First-principles data

LiH$_2$I in Pmmn, No. 59
functional: rVV10
formation energy per atom: -0.73 eV per atom

CdSnPAs in Cc
functional: DFT (LDA)
formation energy per atom: -0.08 eV per atom

defect chalcopyrite CoGa$_2$S$_4$
functional: r2SCAN+rVV10
remark: doubtful: it includes the strain energy of another functional's geometry
formation energy per atom: -0.81 eV per atom

NiGa$_2$S$_4$ in C2/m, No. 12
functional: DFT (LDA)
remark: doubtful: it includes the strain energy of another functional's geometry
formation energy per atom: -0.64 eV per atom